DFT results

At the PBEsol level, BiGaO3 (R3c) (in the BiAlO3 lattice) shows a calculated band-gap energy of 2.93 eV.
At the r2SCAN level, ordered Rb0.5Na0.5ZnP (P4mm) (remark: without LO-TO splitting) shows a highest phonon wavenumber at q = 0 (without LO–TO splitting) of 299 1/cm.
According to r2SCAN, CuPt-ordered In0.5Al0.5P (P = 3 GPa) has a ΔV/V0 of -3.486 %.
According to PBEsol, ordered In0.2Ga0.8P0.4As0.6 (R3m) (-2.4% isotropic strain within the (0001) plane) (remark: without LO-TO splitting) has a highest phonon wavenumber at q = 0 (without LO–TO splitting) of 377 1/cm.
According to EAM (force field), CoNi3Cu8 (P-3m1) has a polycrystalline shear modulus in the Voigt-Reuss-Hill approximation of 62.46 GPa, a modulus of elasticity (Hill average) of 161.9 GPa, a c11 of 241.5 GPa, a c12 of 91.45 GPa, a c13 of 68.85 GPa and a c33 of 252.3 GPa.
According to PBEsol, PtRhCu2 (Cmmm) has a νH of 0.361, a vL (polycrystal) of 4.807 km s⁻¹, a transverse elastic wave velocity in the polycrystal of 2.240 km s⁻¹ and a θD from the mean sound velocity of 319.9 K.
At the HSE06 level, ZrSi2C3 (Imm2) (-2.4% isotropic strain within the (100) plane) shows a lattice constant a of 3.243 angstrom, a length of lattice vector b of 9.670 angstrom, a unit cell dimension c of 4.447 angstrom, a mass density of 4.369 g/cm3, an average nearest-neighbour interatomic distance of 1.896 angstrom and a shortest Zr–X distance (X in the first shell) of 2.129 angstrom.
At the vdW-DF3-opt1 level, ordered Hf0.25Ti0.75S0.75Se1.25 (Pm) shows an average DOS within approximately ±0.4 eV of the Fermi level of 0.282 states/eV per atom.